Computed values

rigid-ion Morse (force field) run on SrCu2O2 in I41/amd (remark: doubtful: it relaxed to a cell whose proportions differ from the given one's by over 8%) finished: volume = 14 Å3/atom
PBEsol run on cubic Hf4Ta4Ti7Mn in P-43m, no. 215 finished: volume = 17 Å3/atom
MACE-MPA-0+D3(BJ) (machine-learned potential) run on orthorhombic SrNbNO2 in Ima2, no. 46 finished: volume = 14 Å3/atom
optB88-vdW run on monoclinic Al3AsSeS2 in Cm, no. 8 finished: volume = 22 Å3/atom
HSE06 run on tetragonal Cd5SeTe4 in I-4m2, no. 119 finished: volume = 34 Å3/atom
r²SCAN+D3(BJ) run on rhombohedral Hf2TaSe6 in R-3, no. 148, +1.6% biaxial strain in the (0001) plane finished: volume = 24 Å3/atom
PBEsol run on orthorhombic In3B2As5 in Imm2, no. 44 finished: volume = 21 Å3/atom
PET-OMAD-S (machine-learned potential) run on TlSe-type InGaSe2 in I4/mcm, no. 140, +0.8% uniaxial strain along [110] finished: volume = 25 Å3/atom